Simulation summary

According to r²SCAN, NH4NiBr3 (I4/mcm) has a density of 3.90 g/cm³, an energy above competing phases of 44 meV/atom and a cohesive energy of 3.11 eV/atom. According to r²SCAN, manganese iron carbide (MnFe7C) (No. 119) has a density of 7.47 g/cm³, an energy above competing phases of 110 meV/atom, a cohesive energy of 4.74 eV/atom and a states at Fermi level of 0.68 per eV per atom. At the r²SCAN+rVV10 level, lithium indium aluminum sulfide (Li5In2Al3S10) (No. 21) shows a volume of 20.7 Å³/atom. At the r²SCAN+rVV10 level, BePO3F (No. 4) shows a formation energy of -2.78 eV/atom.